First-principles data

With r2SCAN meta-GGA, we obtain for Fe3Ir13 in Amm2, no. 38 a density of states N(E) averaged over approximately EF ± 0.4 eV of 0.873 states/eV per atom, a spin polarization near the Fermi level of 2.33 % and a maximum site-projected spin moment of 3.251 μ_B. With BLYP, we obtain for In2BiSe in C2/m, no. 12 a density of states N(E) averaged over approximately EF ± 0.4 eV of 0.365 states/eV per atom. With r2SCAN+SOC, we obtain for O substituting for As (site 7 of 8) in InAl3B4As8 in Cm (1 in 24) a density of states N(E) averaged over approximately EF ± 0.4 eV of 0.088 states/eV per atom. Calculations on PdNiAgIn2 in P3m1, no. 156 with DFT (PBEsol) yield a density of states N(E) averaged over approximately EF ± 0.4 eV of 0.491 states/eV per atom. Calculations on Y4Ag in I4/m with DFT (PBEsol) yield a density of states N(E) averaged over approximately EF ± 0.4 eV of 1.281 states/eV per atom. With rMS-RPBEl, we obtain for Mg4IrCu in I422, no. 97 a density of states N(E) averaged over approximately EF ± 0.4 eV of 0.286 states/eV per atom. Calculations on the point defect Zr_Sc in YSc2N3 in P-3m1, no. 164 (1 of 8 replaced) with TPSS yield a density of states N(E) averaged over approximately EF ± 0.4 eV of 0.090 states/eV per atom. Calculations on the neutral point defect Cu_V (site 3 of 5) in V12CuGe3 in Pmmm, no. 47 (32-atom host supercell) with GAM yield a density of states N(E) averaged over approximately EF ± 0.4 eV of 1.224 states/eV per atom. Calculations on HfZr2TiTe8 in P2/m, no. 10 with MVS yield a density of states N(E) averaged over approximately EF ± 0.4 eV of 0.307 states/eV per atom. Calculations on the neutral point defect Vac_Zn (site 1 of 2) in Ag12Zn3Al in P4/mmm, no. 123 (32-atom host supercell) with DFT (PBEsol) yield a density of states N(E) averaged over approximately EF ± 0.4 eV of 0.290 states/eV per atom. With r2SCAN meta-GGA, we obtain for the neutral point defect Te_i in La5Zn2Te in I4/mcm, no. 140 (32-atom host supercell) a density of states N(E) averaged over approximately EF ± 0.4 eV of 0.941 states/eV per atom. With DFT (PBEsol), we obtain for Ni substituting for Co (site 1 of 7) in Co7Ag5Cu2 in P3m1 (3.57% Ni) a density of states N(E) averaged over approximately EF ± 0.4 eV of 0.757 states/eV per atom, a spin polarization near the Fermi level of -56.88 %, a total spin moment per cell of 46.66 μ_B and a maximum site-projected spin moment of 1.773 μ_B. With optPBE-vdW, we obtain for a neutral N vacancy in Ti3AlCN in P-3m1 (48-atom cell) a density of states N(E) averaged over approximately EF ± 0.4 eV of 0.448 states/eV per atom. Calculations on a neutral Ge-on-Mg antisite in MgRuCoGe in F-43m (32-atom cell) with r2SCAN meta-GGA yield a density of states N(E) averaged over approximately EF ± 0.4 eV of 0.359 states/eV per atom. Calculations on LaRhGa in P4/nmm, no. 129 with OFR2 yield a density of states N(E) averaged over approximately EF ± 0.4 eV of 0.715 states/eV per atom. Calculations on the point defect Si_Ga in Ca2Mg3Ga in R-3m, no. 166 (with 12.5% silicon) with DFT (PBEsol) yield a density of states N(E) averaged over approximately EF ± 0.4 eV of 0.626 states/eV per atom.